{"formula": "interstitial F at the Σ5 (310)[001] symmetric tilt grain boundary in fluorite CoSi2", "case": "1.12 solute atoms per nm²", "xc": "r²SCAN", "remark": "not checked against measurements; a lower structure may exist", "segregation energy relative to the equivalent site in bulk CoSi2 (negative if bound), most stable site [eV]": -2.69}